Task: estimate the HISS result for tetragonal Be2SSe4Zn3(100) in I-4m2, tetragonal (7.6-Å-thick slab).
Answer: theoretical energy band gap 3.62 eV

Task: estimate the HISS result for the (100) surface of ZrAu2Al2 in P4/nmm (8.1 Å film).
Answer: theoretical energy band gap 0.00 eV

Q: What does PBEsol give for tetragonal Al5Co4Pd(110) in P4/mmm, tetragonal (6.0-Å-thick slab)?
A: The theoretical energy band gap is 0.00 eV.

Q: What does HSEsol give for tetragonal GeNbNi in I4/mmm, tetragonal?
A: The theoretical energy band gap is 0.00 eV.

Task: estimate the CAM-B3LYP result for Ag3Al2GaS6 in P31m.
Answer: theoretical energy band gap 5.16 eV

Q: What does r²SCAN+SOC give for tetragonal Si2Ta2W in P4/mbm, tetragonal?
A: The theoretical energy band gap is 0.00 eV.

Q: What does HSEsol give for the (100) surface of Sr2Fe2OSe2F2 in I4/mmm (8.0 Å film) (remark: doubtful: the run may have ended in a false, metastable or unconverged electronic or spin state)?
A: The theoretical energy band gap is 0.00 eV.

Q: What does r²SCAN+SOC give for the (100) surface of Ta3Ge2 in P4/mbm (3.4 Å film)?
A: The theoretical energy band gap is 0.00 eV.

Q: What does r²SCAN0 give for rhombohedral Ga2HfMgO6 in R3, rhombohedral?
A: The theoretical energy band gap is 6.64 eV.

Task: estimate the r²SCAN result for orthorhombic CsI3Pb in Cmcm, orthorhombic.
Answer: theoretical energy band gap 2.77 eV

Task: estimate the HSE06 result for the (100) surface of NaCd2InS4 in I-42m (15.1 Å film).
Answer: theoretical energy band gap 2.18 eV

Q: What does r²SCAN give for the (001) surface of LaPdSn2 in Cmcm (4.6 Å film)?
A: The theoretical energy band gap is 0.00 eV.

Q: What does HISS give for a (111) film of Pt (about 9 Å thick, with Co for the outermost Pt)?
A: The theoretical energy band gap is 0.00 eV.

Task: estimate the HSE06 result for monoclinic CuO8P2Sr2(001) in C2/m, monoclinic (18.8-Å-thick slab) (remark: not the ground state).
Answer: theoretical energy band gap 3.62 eV

Q: What does HSE06 give for tetragonal AgMg2Ni(110) in P4/mmm, tetragonal (10.8-Å-thick slab)?
A: The theoretical energy band gap is 0.00 eV.

Q: What does LDA give for tetragonal N2ScY(110) in I41/amd, tetragonal (6.6-Å-thick slab)?
A: The theoretical energy band gap is 1.00 eV.

Task: estimate the HSE06 result for monoclinic MgO4SiZn in P2/m, monoclinic.
Answer: theoretical energy band gap 5.43 eV

Task: estimate the HSE06 result for orthorhombic S2SnSr(100) in Pmn21, orthorhombic (10.4-Å-thick slab).
Answer: theoretical energy band gap 1.02 eV

Q: What does HSE03 give for monoclinic N4Si2Sn in Pm, monoclinic?
A: The theoretical energy band gap is 3.34 eV.

Task: estimate the HISS result for cubic AlCo2Ta(110) in Fm-3m, cubic (8.3-Å-thick slab).
Answer: theoretical energy band gap 0.00 eV

Q: What does vdW-DF3-opt1 give for orthorhombic Cu2NiRu6 in Immm, orthorhombic?
A: The theoretical energy band gap is 0.00 eV.

Q: What does HSE06 give for tetragonal AuMg4Pd5(110) in P4/mmm, tetragonal (6.8-Å-thick slab)?
A: The theoretical energy band gap is 0.00 eV.

Task: estimate the HSE06 result for Sr2LuBiO6 in P21/c.
Answer: theoretical energy band gap 3.77 eV

Task: estimate the HSE06 result for cubic Al2RhRu(110) in Fm-3m, cubic (4.2-Å-thick slab).
Answer: theoretical energy band gap 0.00 eV